DFT results

The reaction MoO2(acac)2 → MoO(acac)2* + O* (MoO2(acac)2 = bis(acetylacetonato)dioxomolybdenum) on clean Pt(111) (1.67 nm² supercell, gas pressure 10 Pa) was studied in transition-state theory on rev-vdW-DF2//r2SCAN+rVV10 (remark: this method missed its lab check on sticking probabilities; a higher saddle may lie on the way; an unconfirmed saddle; its electronic state is in doubt; the product can fall back, so it assumes a further step that takes 1 s; with estimated vibrations), where its lg(r_net / s⁻¹) per site, competing pathways excluded, T = 150 °C equals -4.1, its lg(r_net / s⁻¹) per site, competing pathways excluded, T = 250 °C equals -5.3, its lg(r_net / s⁻¹) per site, competing pathways excluded, T = 350 °C equals -7.3 and its lg(r_net / s⁻¹) per site, competing pathways excluded, T = 450 °C equals -8.7.

The reaction Ru(EtCp)2 → C14H17Ru* + H* (by C-H scission; Ru(EtCp)2 = bis(ethylcyclopentadienyl)ruthenium) at a full inhibitor layer of ethanol (bound by EtOH + OH* → C2H5O* + H2O; 3.4 per nm²), less one molecule per cell, on amorphous MoO₃ with an OH density of 4.1 nm⁻², as a model of native Mo oxide (1.46 nm² supercell, gas pressure 10 Pa) was studied in transition-state theory on HSE06-D3(BJ)//r2SCAN+rVV10 (remark: not checked against measurements; from a constrained structure, not a true saddle; its electronic state is in doubt; one patch of a glass that a learned potential made; the adsorbed precursor is ionized, so this holds only at about one per cell; the product can fall back, so it assumes a further step that takes 1 s; with estimated vibrations), where its lg(r_net / s⁻¹) per site, competing pathways excluded, T = 150 °C equals -3.5, its lg(r_net / s⁻¹) per site, competing pathways excluded, T = 250 °C equals -2.8 and its lg(r_net / s⁻¹) per site, competing pathways excluded, T = 350 °C equals -3.0.

The reaction Ru(EtCp)(dmpd) → C14H19Ru* + H* (by C-H scission; Ru(EtCp)(dmpd) = (2,4-dimethylpentadienyl)(ethylcyclopentadienyl)ruthenium) on clean Co(0001) (0.84 nm² supercell, gas pressure 10 Pa) was studied in transition-state theory on optB88-vdW//r2SCAN+rVV10 (remark: r2SCAN+rVV10 missed its lab check on sticking probabilities; a lower, reacted state exists; assumes that the H is carried off; crowded by its periodic images; the saddle may be that of another motion), where its lg(r_net / s⁻¹) per site, competing pathways excluded, T = 150 °C equals 4.2, its lg(r_net / s⁻¹) per site, competing pathways excluded, T = 250 °C equals 4.1, its lg(r_net / s⁻¹) per site, competing pathways excluded, T = 350 °C equals 3.9 and its lg(r_net / s⁻¹) per site, competing pathways excluded, T = 450 °C equals 3.5.

The reaction HfCp2Me2 → HfC11H13* + CH3* (HfCp2Me2 = bis(cyclopentadienyl)dimethylhafnium) at a full inhibitor layer of aniline (bound by aniline → C6H6N* + ½ H2; 5.4 per nm²), less one molecule per cell, on bare Cu(111) (1.48 nm² cell, gas at 10 Pa) was studied in transition-state theory on optB88-vdW//r2SCAN+rVV10 (remark: not checked against measurements; a surface atom is drawn up, over an unknown barrier; from a constrained structure, not a true saddle; the final products' energy is unknown; with estimated vibrations), where its lg(r_net / s⁻¹) per site, competing pathways excluded, T = 150 °C equals -45.8, its lg(r_net / s⁻¹) per site, competing pathways excluded, T = 250 °C equals -37.4 and its lg(r_net / s⁻¹) per site, competing pathways excluded, T = 350 °C equals -31.7.

The reaction MoO2Br2 → MoO2Br* + Br* on disordered RuO₂ adlayer on Ru(0001) with surface OH coverage of 3.8 per nm² (model of native RuOx on Ru) (1.57 nm² supercell, gas pressure 10 Pa) was studied in transition-state theory on r2SCAN+rVV10 (remark: this method missed its lab check on sticking probabilities; includes a change of the surface's moments; one patch of a glass that a learned potential made; the adsorbed molecule has a nearly broken bond; the product can fall back, so it assumes a further step that takes 1 s; the product may have a lower form; the saddle may be that of another motion; with estimated vibrations), where its lg(r_net / s⁻¹) per site, competing pathways excluded, T = 150 °C equals -11.9, its lg(r_net / s⁻¹) per site, competing pathways excluded, T = 250 °C equals -9.5, its lg(r_net / s⁻¹) per site, competing pathways excluded, T = 350 °C equals -7.9 and its lg(r_net / s⁻¹) per site, competing pathways excluded, T = 450 °C equals -6.8.

Within transition-state theory on rev-vdW-DF2//r2SCAN+rVV10, the reaction Ru(acac)3 → C15H20O6Ru* + H* (by C-H scission, on the surface's metal atoms; Ru(acac)3 = tris(acetylacetonato)ruthenium) on distorted cubic TaN(100), bare (1.54 nm² supercell, gas pressure 10 Pa) (remark: this method missed its lab check on sticking probabilities; a structure isn't fully relaxed; assumes that the H is carried off; crowded by its periodic images; its electronic state is in doubt; the adsorbed molecule has a nearly broken bond; the ideal slab's distortion is peculiar to this cell; with estimated vibrations) is found to have a lg(r_net / s⁻¹) per site, competing pathways excluded, T = 150 °C of 4.0, a lg(r_net / s⁻¹) per site, competing pathways excluded, T = 250 °C of 4.1, a lg(r_net / s⁻¹) per site, competing pathways excluded, T = 350 °C of 4.0 and a lg(r_net / s⁻¹) per site, competing pathways excluded, T = 450 °C of 4.0.

Within transition-state theory on optB88-vdW//r2SCAN+rVV10, the reaction [C4H9S]* + ZnEt2 → Et* + [C4H9S]ZnEt (ZnEt2 = diethylzinc) at a full inhibitor layer of butanethiol (bound by BuSH + OH* → C4H9S* + H2O; 3.3 per nm²), less one molecule per cell, on a-HfO₂ slab with 6.7 surface OH per nm² (1.19 nm² supercell, gas pressure 10 Pa) (remark: not checked against measurements; one patch of a glass that a learned potential made; the product can fall back, so it assumes a further step that takes 1 s; with estimated vibrations) is found to have a lg(r_net / s⁻¹) per site, competing pathways excluded, T = 150 °C of -15.8, a lg(r_net / s⁻¹) per site, competing pathways excluded, T = 250 °C of -13.5 and a lg(r_net / s⁻¹) per site, competing pathways excluded, T = 350 °C of -10.6.

The reaction Ru(acac)3 → C15H20O6Ru* + H* (by C-H scission; Ru(acac)3 = tris(acetylacetonato)ruthenium) at a full inhibitor layer of bis(dimethylamino)dimethylsilane (bound by SiMe2(NMe2)2 → SiC6H17N2* + ½ H2; 1.9 per nm²) on bare Ru(0001) (1.57 nm² cell, gas at 10 Pa) was studied in transition-state theory on optB88-vdW//r2SCAN+rVV10 (remark: not checked against measurements; assumes that the H is carried off; with estimated vibrations), where its lg(r_net / s⁻¹) per site, competing pathways excluded, T = 150 °C equals 1.0, its lg(r_net / s⁻¹) per site, competing pathways excluded, T = 250 °C equals -0.2 and its lg(r_net / s⁻¹) per site, competing pathways excluded, T = 350 °C equals -1.2.

Within transition-state theory on optB88-vdW//r2SCAN+rVV10, the reaction Ru(PhEt)(Et-chd) → Ru(PhEt)* + Et-chd (Ru(PhEt)(Et-chd) = (1-ethyl-1,4-cyclohexadiene)(ethylbenzene)ruthenium) on wurtzite CoO(0001) with 5.7 bridging OH per nm² (a model of native cobalt oxide) (1.40 nm² supercell, gas pressure 10 Pa) (remark: r2SCAN+rVV10 missed its lab check on sticking probabilities; a lower path may exist; crowded by its periodic images; this method nearly closes the oxide's gap) is found to have a lg(r_net / s⁻¹) per site, competing pathways excluded, T = 150 °C of -0.6, a lg(r_net / s⁻¹) per site, competing pathways excluded, T = 250 °C of -0.7, a lg(r_net / s⁻¹) per site, competing pathways excluded, T = 350 °C of -0.7 and a lg(r_net / s⁻¹) per site, competing pathways excluded, T = 450 °C of -0.7.

Within transition-state theory on optB88-vdW//r2SCAN+rVV10, the reaction [C4H12NSi]* + RuCpEt(CO)2 → [C4H12NSi]Ru(C5H5)Et(CO)* + CO (RuCpEt(CO)2 = dicarbonyl(cyclopentadienyl)(ethyl)ruthenium) at a full inhibitor layer of bis(dimethylamino)dimethylsilane (bound by SiMe2(NMe2)2 + H* → SiC4H12N* + C2H7N; 2.1 per nm²) on a-SiO₂ slab with 4.1 surface OH per nm² (1.45 nm² supercell, gas pressure 10 Pa) (remark: not checked against measurements; from a constrained structure, not a true saddle; one patch of a glass that a learned potential made; the slab has a lower form; with estimated vibrations) is found to have a lg(r_net / s⁻¹) per site, competing pathways excluded, T = 150 °C of -20.3, a lg(r_net / s⁻¹) per site, competing pathways excluded, T = 250 °C of -16.7 and a lg(r_net / s⁻¹) per site, competing pathways excluded, T = 350 °C of -14.2.

Within transition-state theory on rev-vdW-DF2//r2SCAN+rVV10, the reaction RuO4 → RuO3* + O* at a full inhibitor layer of diethyl sulfide (bound by Et2S → C2H5S* + C2H5*; 2.2 per nm²) on pristine TiN(100) (1.78 nm² supercell, gas pressure 10 Pa) (remark: not checked against measurements; an unconfirmed saddle; its electronic state is in doubt; other bonds change too; with estimated vibrations) is found to have a lg(r_net / s⁻¹) per site, competing pathways excluded, T = 150 °C of 4.3, a lg(r_net / s⁻¹) per site, competing pathways excluded, T = 250 °C of 4.2 and a lg(r_net / s⁻¹) per site, competing pathways excluded, T = 350 °C of 4.2.

Within transition-state theory on r2SCAN+rVV10, the reaction AlEt3 → C6H14Al* + H* (by C-H scission; AlEt3 = triethylaluminium) at a full inhibitor layer of aniline (bound by aniline → C6H6N* + ½ H2; 2.7 per nm²) on clean W(110) (1.48 nm² supercell, gas pressure 10 Pa) (remark: not checked against measurements; an unconfirmed saddle; assumes that the H is carried off; the inhibitors move aside, over an unknown barrier; with estimated vibrations) is found to have a lg(r_net / s⁻¹) per site, competing pathways excluded, T = 150 °C of -6.4, a lg(r_net / s⁻¹) per site, competing pathways excluded, T = 250 °C of -4.8 and a lg(r_net / s⁻¹) per site, competing pathways excluded, T = 350 °C of -4.5.

The reaction Si-H* + MoCl5 → Si-Cl* + MoHCl4 on (0001) face of beta-Si₃N₄ carrying 6.0 silicon-hydrogen bonds and 6.0 NH groups per square nanometre (1.50 nm² supercell, gas pressure 10 Pa) was studied in transition-state theory on HSE06-D3(BJ)//r2SCAN+rVV10 (remark: r2SCAN+rVV10 missed its lab check on sticking probabilities; includes a rearrangement of the surface; the adsorbed molecule has a nearly broken bond; with estimated vibrations), where its lg(r_net / s⁻¹) per site, competing pathways excluded, T = 150 °C equals -7.3, its lg(r_net / s⁻¹) per site, competing pathways excluded, T = 250 °C equals -3.6, its lg(r_net / s⁻¹) per site, competing pathways excluded, T = 350 °C equals -1.5 and its lg(r_net / s⁻¹) per site, competing pathways excluded, T = 450 °C equals -1.3.

Within transition-state theory on ωB97M-V//r2SCAN+rVV10, the reaction O-H* + HfCl4 → O-HfCl3* + HCl at a full inhibitor layer of trimethoxy(propyl)silane (bound by Si(nPr)(OMe)3 + H* → SiC5H13O2* + CH4O; 2.0 per nm²) on a-WO₃ with 4.1 OH/nm² (W native oxide model) (1.46 nm² supercell, gas pressure 10 Pa) (remark: not checked against measurements; a higher saddle may lie on the way; an unconfirmed saddle; one patch of a glass that a learned potential made; with estimated vibrations) is found to have a lg(r_net / s⁻¹) per site, competing pathways excluded, T = 150 °C of -1.2, a lg(r_net / s⁻¹) per site, competing pathways excluded, T = 250 °C of -1.1 and a lg(r_net / s⁻¹) per site, competing pathways excluded, T = 350 °C of -1.0.

The reaction [C4H12O3Si]* + Mo(CO)6 → [C4H12O3Si]Mo(CO)5* + CO at a full inhibitor layer of butyltrihydroxysilane (bound by Si(nBu)(OH)3 → SiC4H11O3* + ½ H2; 5.2 per nm²), less one molecule per cell, on bare Mo(110) (1.54 nm² cell, gas at 10 Pa) was studied in transition-state theory on rev-vdW-DF2//r2SCAN+rVV10 (remark: not checked against measurements; from a constrained structure, not a true saddle; the final products' energy is unknown; the reference layer relaxed to a lower form; with estimated vibrations), where its lg(r_net / s⁻¹) per site, competing pathways excluded, T = 150 °C equals -57.1, its lg(r_net / s⁻¹) per site, competing pathways excluded, T = 250 °C equals -46.8 and its lg(r_net / s⁻¹) per site, competing pathways excluded, T = 350 °C equals -39.9.

The reaction Cl* + Si3H8 → SiH3* + SiH2(SiH3)Cl on dimerized (100) face of Si₀.₅Ge₀.₅ (2×1 reconstruction, every dimer atom singly Cl-terminated) (1.22 nm² supercell, gas pressure 10 Pa) was studied in transition-state theory on optB88-vdW//r2SCAN+rVV10 (remark: r2SCAN+rVV10 missed its lab check on sticking probabilities; a lower path may exist; one random arrangement of the alloy; with estimated vibrations), where its lg(r_net / s⁻¹) per site, competing pathways excluded, T = 150 °C equals -17.7, its lg(r_net / s⁻¹) per site, competing pathways excluded, T = 250 °C equals -14.6, its lg(r_net / s⁻¹) per site, competing pathways excluded, T = 350 °C equals -12.4 and its lg(r_net / s⁻¹) per site, competing pathways excluded, T = 450 °C equals -10.8.

The reaction O-H* + Ru(PhEt)(Et-chd) → O-Ru(Et-chd)(PhEt·H)* (Ru(PhEt)(Et-chd) = (1-ethyl-1,4-cyclohexadiene)(ethylbenzene)ruthenium) on a-InGaZnO₄ slab with 6.9 surface OH per nm² (1.16 nm² supercell, gas pressure 10 Pa) was studied in transition-state theory on r2SCAN+rVV10 (remark: this method missed its lab check on sticking probabilities; a higher saddle may lie on the way; a lower path may exist; an unconfirmed saddle; crowded by its periodic images; from a constrained structure, not a true saddle; one patch of a glass that a learned potential made; the product can fall back, so it assumes a further step that takes 1 s; the slab has a lower form; with estimated vibrations), where its lg(r_net / s⁻¹) per site, competing pathways excluded, T = 150 °C equals -10.9, its lg(r_net / s⁻¹) per site, competing pathways excluded, T = 250 °C equals -11.9, its lg(r_net / s⁻¹) per site, competing pathways excluded, T = 350 °C equals -12.6 and its lg(r_net / s⁻¹) per site, competing pathways excluded, T = 450 °C equals -13.1.

Within transition-state theory on r2SCAN+rVV10, the reaction MoO2Cl2 → MoOCl2* + O* at a full inhibitor layer of butanethiol (bound by BuSH → C4H9S* + ½ H2; 6.5 per nm²), less one molecule per cell, on pristine NiAl(110) (0.92 nm² supercell, gas pressure 10 Pa) (remark: not checked against measurements; from a constrained structure, not a true saddle; the adsorbed precursor is ionized, so this holds only at about one per cell; the inhibitors move aside, over an unknown barrier; the rate leaves out the wait in a deeper state, so may be far too fast; the reference layer relaxed to a lower form; the top may be a constrained point on the way into the layer; with estimated vibrations) is found to have a lg(r_net / s⁻¹) per site, competing pathways excluded, T = 250 °C of -1.6, a lg(r_net / s⁻¹) per site, competing pathways excluded, T = 400 °C of -1.3 and a lg(r_net / s⁻¹) per site, competing pathways excluded, T = 550 °C of -1.1.

The reaction [C4H9S]* + Ru(EtCp)2 → EtCp* + [C4H9S]Ru(EtCp) (Ru(EtCp)2 = bis(ethylcyclopentadienyl)ruthenium) at a full inhibitor layer of butanethiol (bound by BuSH + NH2* → C4H9S* + NH3; 3.4 per nm²) on Si(100)-(2×1) surface with one NH₂ and one H per dimer and all NH₂ groups aligned on one side of the row (1.18 nm² supercell, gas pressure 10 Pa) was studied in transition-state theory on r2SCAN+rVV10 (remark: not checked against measurements; from a constrained structure, not a true saddle; the final products' energy is unknown; with estimated vibrations), where its lg(r_net / s⁻¹) per site, competing pathways excluded, T = 150 °C equals -57.4, its lg(r_net / s⁻¹) per site, competing pathways excluded, T = 250 °C equals -47.1 and its lg(r_net / s⁻¹) per site, competing pathways excluded, T = 350 °C equals -40.1.

Within transition-state theory on optB88-vdW//r2SCAN+rVV10, the reaction Mo(CO)2(NO)* + H2 → Mo(CO)(NO)(H2)* + CO on amorphous TiO2 with 4.1 OH per nm², carrying the product of O-H* + Mo(MeCp)(CO)2(NO) → O-Mo(CO)2(NO)* + MeCpH (1.46 nm² supercell, gas pressure 10 Pa) (remark: not checked against measurements; one patch of a glass that a learned potential made; with estimated vibrations) is found to have a lg(r_net / s⁻¹) per site, competing pathways excluded, T = 150 °C of -18.9, a lg(r_net / s⁻¹) per site, competing pathways excluded, T = 250 °C of -14.8, a lg(r_net / s⁻¹) per site, competing pathways excluded, T = 350 °C of -12.0 and a lg(r_net / s⁻¹) per site, competing pathways excluded, T = 450 °C of -10.0.